alpha-GeS by DFT-r2SCAN => calculated bandgap 1.26 eV [experiment: band gap = 1.65 eV (orthorhombic, direct)]
Sr$_2$HfZrO$_6$ in Amm2 by HSEsol => calculated bandgap 5.01 eV
AgCu4Al5 in C2/m, +3.6% uniaxial strain along [010] by PBE+D3(BJ) => calculated bandgap 0.00 eV
BaSrZrSnO$_6$ in P4/nmm by PBE0@PBE => calculated bandgap 6.87 eV
Ru2NiAl3 in Pmmm, +1.5% uniaxial strain along [100] by DFT (LDA) => calculated bandgap 0.00 eV
SnSiO$_4$ in F222, (001) in-plane biaxial strain of -3%, no out-of-plane cell relaxation by HSE06@PBE => calculated bandgap 4.22 eV
LaAlInN3 in P3m1, on the lattice of YAlInN3 by PBE0@PBE => calculated bandgap 2.04 eV
CdSnO$_3$ in C2/m by DFT-PBE => calculated bandgap 0.15 eV [experiment: CdSnO3 (perovskite): band gap = 3.0 eV]